First-principles data

Formula & Case & Theory & Remark & Quadrupole coupling C_Q of ¹⁷O [MHz] & Field-gradient asymmetry η \\
\hline
InGaZnO$_{4}$ in the amorphous state & O atom (bonded to 3 In and 1 Ga at 1.91 to 2.22 Å), defect-free, quenched sample 4 & r2SCAN & such values missed their lab check; a learned potential made the glass & 1.97 & 0.55 \\